Calculated properties

| compound | system | functional | remark | Gibbs free energy of association of the separated reactants into the reactant complex at 25 °C [kJ/mol] | G_rel of the 1st TS (forming Si–F bond, 25 °C, zero at separated reactants) [kJ/mol] | G(first intermediate, adduct) − G(separated reactants) at 25 °C [kJ/mol] | free energy of intermediate 2, with the bond cleaved and a new group on the centre, relative to the isolated reactants at 25 °C [kJ/mol] | Gibbs free energy change ΔG from the free reactants to the 3rd intermediate (bond broken, central atom bearing a new group) at 25 °C [kJ/mol] | relative Gibbs energy of TS4 (hydrogen transfer, 25 °C, separated reactants taken as zero) [kJ/mol] |
|---|---|---|---|---|---|---|---|---|---|
| F⁻ attack, with NH4⁺, on the Si-Si bond of SiF2-Si in water, at an edge site of a ten-atom Si cluster capped with H that models a Si(100) surface | 3 further explicit waters, etchant at 1 mol/L, its parts already together, associative path | LC-ωPBE-D3(BJ)/SMD//B3LYP-D4 | this method missed its lab check | 16.0 | 20.5 | -6.2 | 65.8 | 51.2 | 52.8 |